First-principles data

Task: estimate the PBEsol result for La2SOTe (I-4m2) (remark: doubtful: the cell and its end members may not have kept one structure).
Answer: mixing enthalpy with respect to I4/mmm La₂O₂Te and I4/mmm La₂S₂Te 274.4 meV per atom